{"formula": "atomic O adsorbed on Ru(0001) precovered with 3.9 CO per nm²", "case": "1.02 nm² cell", "xc": "r2SCAN+rVV10//rev-vdW-DF2", "remark": "the same calculation in rev-vdW-DF2 missed its lab check on clean surfaces", "formation energy relative to H2O(g) and H2(g) [eV]": -0.60, "ΔΔE_ads vs. clean surface (positive = weaker binding) [eV]": 0.12}